First-principles data

With DD-PBE0 on HSE06 geometries, we obtain for the N_{C}–V_{C} center in 4H-SiC (4H polytype, charge 0, spin 1/2, on the hexagonal site of C and the quasi-cubic site of C, about Cs symmetry, nucleus: Si with 4 C at 1.88 to 1.91 Å, 3.11 Å from the atom with the most spin, mean of 2 alike) a spin-up minus spin-down electron count in the atom's Voronoi cell of 0.006 electrons.